DFT results

We ran r2SCAN+rVV10 on potassium lanthanum niobium chloride (KLaNb6Cl18) [R3, no. 146] and found that its shortest Nb–Cl distance is 2.45 Å, its shortest La–Cl distance is 2.77 Å and its shortest K–Cl distance is 3.33 Å.
We ran r2SCAN on K4BaH6 [Cmcm] and found that its shortest K–H distance is 2.60 Å and its shortest Ba–H distance is 2.61 Å.
We ran r2SCAN+U on cesium uranium fluoride (Cs2UF6) [Immm, no. 71] and found that its shortest U–F distance is 2.21 Å and its shortest Cs–F distance is 2.97 Å.
We ran r2SCAN on scandium tantalum aluminum carbide (Sc2Ta4Al3C3) [C2/c, no. 15] and found that its shortest Ta–C distance is 2.14 Å, its shortest Sc–C distance is 2.32 Å and its minimum Al–Al interatomic distance is 2.76 Å.
When rubidium actinium protactinium oxide (Rb4AcPa3O12) [Im-3m, no. 229] is calculated with r2SCAN, the shortest Pa–O distance is 2.05 Å, the shortest Ac–O distance is 2.42 Å and the shortest Rb–O distance is 3.16 Å.
When rubidium cadmium bromide (Rb4CdBr6) [R-3c, no. 167] is calculated with r2SCAN+rVV10, the shortest Cd–Br distance is 2.81 Å and the shortest Rb–Br distance is 3.34 Å.
When Rb2PuTa2O7 [I4/mmm] is calculated with r2SCAN, the shortest Ta–O distance is 1.86 Å, the shortest Pu–O distance is 2.70 Å and the shortest Rb–O distance is 2.86 Å.
When the Mg-Ti-Rh-Pd compound MgTiRhPd [F-43m, no. 216] is calculated with r2SCAN, the shortest Mg–Pd distance is 2.69 Å, the shortest Mg–Rh distance is 2.69 Å and the shortest Ti–Rh distance is 2.69 Å.
We ran r2SCAN+rVV10 on Y6BiAs2Se3 [C2/m, no. 12] and found that its shortest Y–As distance is 2.85 Å, its shortest Y–Se distance is 2.85 Å and its shortest Y–Bi distance is 3.02 Å.
We ran r2SCAN on TiCo2Al5 [I4/mmm] and found that its shortest Co–Al distance is 2.38 Å and its shortest Ti–Al distance is 2.74 Å.
When Pr2Mn3Sb4S12 [P-1, no. 2] is calculated with r2SCAN, the shortest Mn–S distance is 2.45 Å, the shortest Sb–S distance is 2.48 Å and the shortest Pr–S distance is 2.92 Å.
We ran r2SCAN+rVV10 on C4H2N5O6Rb [Pc] and found that its shortest O–H distance is 1.01 Å, its shortest C–H distance is 1.08 Å, its shortest C–O distance is 1.22 Å, its shortest O–N distance is 1.24 Å, its shortest C–N distance is 1.31 Å and its minimum N–N interatomic distance is 1.35 Å.
When AgSb3S6 [P2_1/m, no. 11] is calculated with r2SCAN, the shortest Sb–S distance is 2.46 Å and the shortest Ag–S distance is 2.49 Å.
We ran r2SCAN on Sc6PSe5 [C2/m, no. 12] and found that its shortest Sc–P distance is 2.52 Å and its shortest Sc–Se distance is 2.72 Å.
When Ba6PSe2I3 [C2/m, no. 12] is calculated with r2SCAN+rVV10, the shortest Ba–P distance is 3.16 Å, the shortest Ba–Se distance is 3.25 Å and the shortest Ba–I distance is 3.55 Å.
When strontium bismuth fluoride (SrBiF5) [Pbcm, no. 57] is calculated with r2SCAN, the shortest Bi–F distance is 2.10 Å and the shortest Sr–F distance is 2.48 Å.
We ran r2SCAN+U on Sr3Fe2TeO9 [P-3c1, no. 165] and found that its shortest Fe–O distance is 1.92 Å, its shortest Te–O distance is 1.92 Å and its shortest Sr–O distance is 2.59 Å.
When thallium manganese neptunium telluride (Tl2MnNpTe4) [P2/m, no. 10] is calculated with r2SCAN+rVV10, the shortest Mn–Te distance is 2.95 Å, the shortest Np–Te distance is 3.02 Å and the shortest Tl–Te distance is 3.37 Å.
When titanium manganese platinum carbide (Ti2MnPtC) [P4/mmm, no. 123] is calculated with r2SCAN, the shortest Mn–C distance is 1.94 Å, the shortest Ti–C distance is 2.08 Å and the shortest Ti–Pt distance is 2.85 Å.
We ran r2SCAN on Sc2Cu2In [P4/mbm] and found that its minimum Cu–Cu interatomic distance is 2.51 Å, its shortest Sc–Cu distance is 2.73 Å and its shortest Cu–In distance is 2.86 Å.
We ran r2SCAN on the Nd-Cu-Al compound NdCu9Al2 [I4_1/amd, no. 141] and found that its shortest Cu–Al distance is 2.46 Å and its shortest Nd–Cu distance is 3.17 Å.
When rock-salt KI is calculated with r2SCAN+rVV10, the shortest K–I distance is 3.50 Å.
When potassium cobalt arsenide (KCo2As2) [I4/mmm, no. 139] is calculated with r2SCAN, the shortest Co–As distance is 2.29 Å and the shortest K–As distance is 3.38 Å.
We ran r2SCAN on the Mg-Cu-Al compound MgCu4Al8 [I4/mmm, no. 139] and found that its minimum Cu–Cu interatomic distance is 2.52 Å, its shortest Cu–Al distance is 2.53 Å and its shortest Mg–Al distance is 3.03 Å.
When Hf3Ru4Al [R-3m] is calculated with r2SCAN, the shortest Hf–Ru distance is 2.65 Å and the shortest Ru–Al distance is 2.73 Å.
When titanium tantalum indium carbide (Ti3TaIn2C2) [P3m1, no. 156] is calculated with r2SCAN, the shortest Ti–C distance is 2.12 Å, the shortest Ta–C distance is 2.19 Å and the shortest Ti–In distance is 3.00 Å.
When cesium lithium nickel chloride (Cs2LiNiCl6) [P-3m1, no. 164] is calculated with r2SCAN+U+rVV10, the shortest Ni–Cl distance is 2.35 Å, the shortest Li–Cl distance is 2.50 Å and the shortest Cs–Cl distance is 3.52 Å.
When Rb2SrCdF6 [Fm-3m] is calculated with r2SCAN, the shortest Cd–F distance is 2.21 Å, the shortest Sr–F distance is 2.35 Å and the shortest Rb–F distance is 3.23 Å.
We ran r2SCAN+rVV10 on cesium potassium zinc antimonide (Cs2K2ZnSb2) [R-3m, no. 166] and found that its shortest Zn–Sb distance is 2.46 Å, its shortest K–Sb distance is 3.69 Å and its shortest Cs–Sb distance is 3.82 Å.
When the Zr-Fe-Ir compound Zr2Fe3Ir [R-3m, no. 166] is calculated with r2SCAN, the minimum Fe–Fe interatomic distance is 2.51 Å, the shortest Fe–Ir distance is 2.58 Å and the shortest Zr–Ir distance is 2.95 Å.
When MgSn2Se4 [C2] is calculated with r2SCAN+rVV10, the shortest Sn–Se distance is 2.52 Å and the shortest Mg–Se distance is 2.56 Å.
When lanthanum ruthenium antimonide (LaRu2Sb2) [P4/nmm, no. 129] is calculated with r2SCAN, the shortest Ru–Sb distance is 2.58 Å and the shortest La–Ru distance is 3.45 Å.